{"compound": "Zn4KAs3", "space_group": "P4/mmm, No. 123", "method": "PET-OMAD-S (machine-learned potential)", "energy of formation [eV/atom]": -0.3}
{"compound": "Co9Fe", "space_group": "Amm2, No. 38", "method": "PBE", "lattice constant a [Å]": 4.061, "lattice constant b [Å]": 2.497, "lattice constant c [Å]": 21.60, "density [g/cm³]": 8.888, "mean distance to the nearest neighbour [Å]": 2.482, "shortest distance from Fe to its first shell of neighbours [Å]": 2.495}